Calculated properties

rutile SnO₂, Sc atom occupying a Sn lattice site, charge 0, spin 1/2, about Cs symmetry, nucleus: Sn with 6 O at 2.01 to 2.18 Å, 2.18 Å from the atom with the most spin
functional: HSE
remark: the isotropic part lacks core polarization
isotropic ¹¹⁹Sn hyperfine coupling constant A_iso: 101 MHz
anisotropic part (A∥ − a)/2 of the ¹¹⁹Sn hyperfine interaction: 5.49 MHz